Formula  Symmetry  System  Theory  Result
Ag3CuPd12  P4/mmm, #123  neutral V(Ag) center (site 2 of 2), calculated in a cell of 32 atoms  PBEsol  density of states within about 0.4 eV of the Fermi energy 1.011 states/eV per atom
CoNb2Si2  Immm, #71  -  HSE06  density of states within about 0.4 eV of the Fermi energy 0.444 states/eV per atom; GH 144.6 GPa; Hill Young's modulus EH 358.7 GPa; Voigt-Reuss-Hill Poisson ratio ν_VRH 0.240; longitudinal acoustic velocity (polycrystalline average) 7.652 km/s; vt (polycrystal) 4.477 km/s
CaPdSi  P21/c, #14  In(Pd) center, on 1 of 8 sublattice sites  HSE03  density of states within about 0.4 eV of the Fermi energy 0.310 states/eV per atom
Ba2ScPd4Sb3  P-4m2  neutral Pd vacancy (site 2 of 3), 30-atom cell  r2SCAN+SOC  density of states within about 0.4 eV of the Fermi energy 0.540 states/eV per atom
9R-BaRuO3  R-3m  As substituting for O (site 1 of 2), 1 in 18  BEEF-vdW  density of states within about 0.4 eV of the Fermi energy 0.617 states/eV per atom
AuCu4Pd2Sn  Amm2, #38  -  HSE06  density of states within about 0.4 eV of the Fermi energy 0.281 states/eV per atom; alloy formation enthalpy from the P-6m2 parent compounds Cu6AuSn and Pd6AuSn -93.86 meV atom⁻¹
Ag5Sn  R32, #155  Pb(Sn) center, 25% Pb substitution  PBEsol  density of states within about 0.4 eV of the Fermi energy 0.274 states/eV per atom
Ba3Cu2Pt7  R-3m, #166  neutral V(Cu) center, calculated in a cell of 36 atoms  HSE06  density of states within about 0.4 eV of the Fermi energy 0.267 states/eV per atom